Calculated properties

Ra3SbN (Pm-3m) by r²SCAN+rVV10 -> calculated density 7.46 g/cc, decomposition energy (negative if stable) 93 meV per atom, cohesive energy (E_coh) 3.36 eV atom⁻¹, density of states at the Fermi level 0.09 per eV per atom